compound & symmetry & system & theory & remark & ⟨v$_{F}$⟩ [×10⁵ m/s] \\
\hline
Chevrel-phase AgMo$_{6}$Se$_{8}$ & - & r2SCAN structure & DFT (PBEsol) & - & 1.66 \\
orthorhombic Li$_{2}$Rh$_{3}$B$_{2}$ & Pbam & r2SCAN structure, axes c < a < b & DFT (PBEsol) & - & 6.44 \\
orthorhombic Hf$_{3}$AlN & Cmcm & r2SCAN structure, axes a < c < b & r2SCAN meta-GGA & - & 4.93 \\
cubic Li$_{2}$Pd$_{3}$B & P4$_{3}$32 & r2SCAN structure & HSE06 hybrid DFT & - & 4.31 \\
monoclinic CaPdSi & P2$_{1}$/c & r2SCAN structure, axes b < a < c & r2SCAN meta-GGA & - & 4.50 \\
orthorhombic Lu$_{3}$Cu$_{4}$Ge$_{4}$ & Immm & r2SCAN structure, axes a < b < c & HSE06 hybrid DFT & - & 7.98 \\
orthorhombic LuAu$_{3}$ & Pmmn & r2SCAN structure, axes a < c < b & HSE06 hybrid DFT & - & 9.58 \\
orthorhombic IrGa$_{2}$ & Cmcm & r2SCAN structure, axes a < c < b & LAK & - & 9.08 \\
orthorhombic HfNiP & Pnma & r2SCAN structure, axes b < a < c & r2SCAN meta-GGA & - & 3.15 \\
NbRh3 & Pm-3m & r2SCAN structure & DFT (PBEsol) & - & 6.08 \\
cubic LuIr$_{2}$ & Fd$\bar{3}$m & r2SCAN structure & LAK & - & 3.27 \\
rock-salt YAs & Fm-3m & r2SCAN structure & r2SCAN meta-GGA & - & 6.25 \\
hexagonal ZrCo$_{3}$B$_{2}$ & P6/mmm & r2SCAN structure & DFT (PBEsol) & the lattice has imaginary phonons at 295 K in one or more functionals & 4.31 \\
hexagonal Zr$_{5}$SiSb$_{3}$ & P6$_{3}$/mcm & r2SCAN structure & r2SCAN meta-GGA & - & 3.89 \\
cubic Au1 Ca3 N1 & Pm-3m & r2SCAN structure & DFT (PBEsol) & - & 4.80 \\
LaIrGe3 & I4mm & r2SCAN structure & r2SCAN meta-GGA & - & 6.47 \\
tetragonal Zr$_{2}$Zn & I4/mmm & r2SCAN structure & DFT (PBEsol) & the lattice has imaginary phonons at 295 K in one or more functionals & 3.74 \\
Zr$_{2}$CS MAX phase & - & r2SCAN structure & r²SCAN + spin-orbit coupling & - & 6.34 \\
orthorhombic LaNi$_{5}$P$_{3}$ & Cmcm & r2SCAN structure, axes a < c < b & r2SCAN meta-GGA & - & 2.51 \\
cubic Laves phase Al$_{2}$Lu & - & r2SCAN structure & DFT (PBEsol) & - & 4.99 \\
Ti$_{2}$TlC MAX phase & - & r2SCAN structure & r²SCAN + spin-orbit coupling & - & 5.18 \\
tetragonal CaGaN & P4/nmm & r2SCAN structure & HSE06 hybrid DFT & - & 10.6 \\
BaAu2Sb2 & P21/m & r2SCAN structure, axes b < a < c & HSE06 hybrid DFT & without dispersion, so weakly bound layers or chains may lie too far apart & 8.28 \\
orthorhombic La$_{3}$Sn$_{5}$ & Cmcm & r2SCAN structure, axes b < a < c & DFT (PBEsol) & - & 3.10 \\
full-Heusler ScPd$_{2}$Sn & - & r2SCAN structure & DFT (PBEsol) & - & 5.49 \\
hexagonal Ba$_{3}$CrN$_{3}$ & P6$_{3}$/m & r2SCAN structure & r2SCAN meta-GGA & the structure isn't fully relaxed & 3.33 \\
famatinite-type Cu$_{3}$AsSe$_{4}$ & - & r2SCAN structure & r²SCAN + spin-orbit coupling & - & 3.51 \\
orthorhombic HfIrGe & Pnma & r2SCAN structure, axes b < a < c & r²SCAN + spin-orbit coupling & - & 2.87 \\
triclinic BiPd$_{2}$O$_{4}$ & P$\bar{1}$ & r2SCAN structure, axes a < b < c & r²SCAN + spin-orbit coupling & it has a gap, or nearly one, in some functional, so may be no metal & 1.68 \\
hexagonal Ba$_{3}$Ga$_{2}$Al$_{3}$ & P6$_{3}$/mmc & r2SCAN structure & HSE06 hybrid DFT & - & 5.01 \\
orthorhombic Sr$_{3}$Sn$_{5}$ & Cmcm & r2SCAN structure, axes b < a < c & LAK & - & 4.95 \\
rhombohedral Li$_{3}$In$_{2}$ & R$\bar{3}$m & r2SCAN structure & HSE06 hybrid DFT & - & 11.3 \\